First-principles data

Al<sub>2</sub>CaO<sub>4</sub> (#227); SevenNet-l3i5+D3(BJ) (machine-learned potential); modulus of rigidity (Hill average) 42.59 GPa; E<sub>VRH</sub> 117.3 GPa; elastic stiffness c11 182.5 GPa; elastic stiffness c12 148.2 GPa; elastic stiffness c44 76.96 GPa; ν<sub>VRH</sub> 0.378
Y<sub>6</sub>P<sub>3</sub>TeSe<sub>2</sub> (#12); PET-MAD-S 1.6 (machine-learned potential); mean atomic volume 24.5 Å³/atom